Within ωB97X-D3(BJ), the transition state of the gas-phase ligand exchange PtH2(CH3)Cp + AlH3 → PtH3Cp + AlH2(CH3) (singlet PES, step 1/2) is found to have a platinum–carbon distance for the bond that the reaction cleaves of 2.11 Å, a Mayer bond index of the Pt-C bond that the reaction cleaves of 0.76, an aluminum–hydrogen distance for the bond that the reaction cleaves of 1.61 Å, a Mayer bond index of the Al-H bond that the reaction cleaves of 0.82, a r(Pt–H) for the bond made in the reaction of 2.31 Å and a Mayer bond order of the Pt–H bond formed in the reaction of 0.10.

Within ωB97X-D3(BJ), the transition state of the gas-phase silylation Pt(CH3)2(cod) + Si2Cl6 → Pt(SiCl3)(CH3)(cod) + SiCl3CH3 (singlet path, step 1 of 2; cod: 1,5-cyclooctadiene) is found to have a platinum–carbon distance for the bond that the reaction cleaves of 2.08 Å, a Mayer bond index of the Pt-C bond that the reaction cleaves of 0.99, a length of the Si-Si bond cleaved in the reaction of 2.54 Å, a Mayer index for the Si–Si bond that undergoes scission of 0.73, a r(Pt–Si) for the bond made in the reaction of 2.36 Å and a Mayer bond order of the Pt–Si bond formed in the reaction of 0.69.

the product complex of the gas-phase protolysis Pt(CH3)3Cp + HCl → Pt(CH3)3Cl + CpH (multiplicity: singlet) was studied in ωB97X-D3(BJ), where its platinum–carbon distance for the bond that the reaction cleaves equals 2.48 Å, its Mayer bond index of the Pt-C bond that the reaction cleaves equals 0.46, its hydrogen–chlorine distance for the bond that the reaction cleaves equals 5.40 Å, its Mayer bond index of the H-Cl bond that the reaction cleaves equals 0.00, its r(Pt–Cl) for the bond made in the reaction equals 2.38 Å and its Mayer bond order of the Pt–Cl bond formed in the reaction equals 0.68.

the gas-phase ligand exchange Pt(CH$_{3}$)$_{2}$(1,5-cyclooctadiene) + AlH(CH$_{3}$)$_{2}$ → PtH(CH$_{3}$)(1,5-cyclooctadiene) + Al(CH$_{3}$)$_{3}$ (cod: 1,5-cyclooctadiene) was studied in ωB97X-D3(BJ), where its Pt–C interatomic distance for the bond that reacts in the first reactant equals 2.06 Å, its BO_Mayer(Pt–C) of the reacting bond in reactant 1 equals 0.93, its Hirshfeld atomic charge on platinum in reactant 1 equals 0.36 e, its length of the reacting Al–H bond in the second reactant equals 1.59 Å, its MBO of the reacting Al–H bond in reactant 2 equals 0.94 and its charge on the aluminum centre in the second reactant by Hirshfeld partitioning equals 0.55 e.

the post-reactive complex for Pt(CH$_{3}$)$_{2}$(CO)$_{2}$ + AlH$_{3}$ → PtH(CH$_{3}$)(CO)$_{2}$ + AlH$_{2}$(CH$_{3}$) (ligand exchange, gas phase) (multiplicity: singlet) was studied in ωB97X-D3(BJ), where its platinum–carbon distance for the bond that the reaction cleaves equals 3.80 Å, its Mayer bond index of the Pt-C bond that the reaction cleaves equals 0.00, its aluminum–hydrogen distance for the bond that the reaction cleaves equals 2.91 Å, its Mayer bond index of the Al-H bond that the reaction cleaves equals 0.03, its r(Pt–H) for the bond made in the reaction equals 1.58 Å and its Mayer bond order of the Pt–H bond formed in the reaction equals 0.84.